1. CoNiZnZr (F-43m), +1% strain along [111], no Poisson relaxation: PET-OMat-S (machine-learned potential) (remark: without LO-TO splitting) highest zone-center phonon frequency 219 cm-1
2. AsBa₄ (Pm-3m): LAK volume 58 Å³/atom
3. AlSb₂Tl (I-42d): DFT-LDA formation energy 0.0 eV/atom
4. cooperite (PtS): r2SCAN meta-GGA lattice constant a 3.496 Å, lattice constant c 6.112 Å, density 10.10 g/cm³, mean distance to the nearest neighbour 2.322 Å; vs lab value: a = 3.47, c = 6.109 Å (tetragonal), density = 10.04 g/cm³ (300 K)
5. Li6PO5Br (F-43m): HSE06 hybrid DFT calculated smallest direct gap 7.101 eV
6. GeRu₂SiY (I4mm): optB86b-vdW (remark: without LO-TO splitting) highest zone-center phonon frequency 396 cm-1
7. AgCu₃ (I4/mmm), with the lattice vectors of Cu₃In: DFT (PBEsol) resistivity times mean free path, ρλ (in the basal plane) 7.380 10⁻¹⁶ Ω m², resistivity times mean free path, ρλ (along c) 7.431 10⁻¹⁶ Ω m²
8. O₂SSc₂ (P-3m1): TASK calculated smallest direct gap 3.882 eV